Computed values

bare W(110) slab, reaction imidazole → C3H3N2* + H* (by C-H scission), 1.13 nm² slab cell, gas phase at 10 Pa by transition-state theory on r2SCAN+rVV10 (remark: this method missed its lab check on sticking probabilities; a lower path may exist) => log10(A / s⁻¹) for the reaction from the adsorbed state at 250 °C 13.4, decadic logarithm of the rate coefficient in s⁻¹ for reaction out of the adsorbed state at 250 °C 4.8